{"formula": "diamond cubic silicon", "sg": "Fd-3m, no. 227", "case": "interstitial platinum (Pt_i), charge +1, spin 1/2, about C2h symmetry, nucleus: Si with 4 Si at 2.32 to 2.37 Å, 3.91 Å from the atom with the most spin, mean of 4 alike", "xc": "HSE06", "remark": "probably depends on the cell's size; the isotropic part lacks core polarization", "isotropic ²⁹Si hyperfine coupling a [MHz]": -1.61, "axial ²⁹Si hyperfine coupling b (A∥ = a + 2b) [MHz]": -2.89}
{"formula": "4H-silicon carbide", "case": "chlorine–hydrogen complex (Cl_C–H_i), 4H polytype, charge +1, spin 1/2, on the quasi-cubic site of C, about C1 symmetry, nucleus: Si with 4 C at 1.87 to 1.90 Å, 3.31 Å from the atom with the most spin", "xc": "HSE06", "remark": "the isotropic part lacks core polarization", "isotropic ²⁹Si hyperfine coupling a [MHz]": -61.3, "axial ²⁹Si hyperfine coupling b (A∥ = a + 2b) [MHz]": -2.60}